DFT results

Q: What does rev-vdW-DF2 give for the band of the umbrella of CH3 bonded to C (mixed with the wag of CH2 bonded to C and N; 3 modes per cell) at the reacting site after the step O-SiMe3* + SiH2(NEt2)2 → O-SiH2(NEt2)* + SiMe3(NEt2) (earlier: SiMe3(NMe2) binds at O-H and loses NMe2 as HNMe2) on α-cristobalite SiO2(101) surface with 4.9 single silanol groups per nm² (1.6 nm² cell) (remark: not checked against measurements; the product may have lower forms)?
A: The absolute IR intensity A per cell (E-field perpendicular to the surface) is 20 km/mol.